First-principles data

Within r2SCAN+rVV10, a B atom (in BCl2H5HfN3; bonded to 2 N and 2 Cl) of the adsorbed product of the step Hf-N-H* + BCl3 → Hf-N-BCl2* + HCl (earlier: HfCl4 binds at N-H and loses Cl as HCl, then NH3 replaces the grafted group's Cl with NH2, releasing HCl (three times)) on β-Si₃N₄(0001) surface with 6.0 NH₂ and 6.0 NH groups per nm² (adsorbed at an areal density of 0.67/nm²) (remark: the product may have lower forms) is found to have a shortest B–N bond length of 1.46 Å, a longest B–N bond of 1.56 Å, a shortest B–Cl bond length of 1.87 Å, a longest B–Cl bond of 2.02 Å and a vertical distance above the highest heavy atom of the adsorbate-free surface of 2.5 Å.